Simulation summary

We ran r²SCAN on ZnCo₄S₈ (zinc cobalt sulfide) [#216] and found that its bare Drude plasma energy is 2.02 eV, its lowest plasmon excitation energy is 21.57 eV, its fraction of incident sunlight absorbed by an opaque specimen is 60 %, its luminous transmittance of a 10 nm thick film is 35 % and its absorptive part ε2 of the interband dielectric function averaged from 800 to 2500 nm is 13.

We ran r²SCAN shifted to the HSE06 gap on Gd2SCl4 [C2/c] and found that its photon energy at which the direct absorption coefficient reaches 1 μm⁻¹ is 4.70 eV, its computed excess of the optical onset over the energy gap is 0.03 eV, its photon energy at which the direct absorption coefficient reaches 10 μm⁻¹ is 4.79 eV, its direct absorption coefficient at 589 nm is 0.00 per μm and its ideal solar cell efficiency for a 0.5 μm thick absorber with direct absorption only is 0.0 %.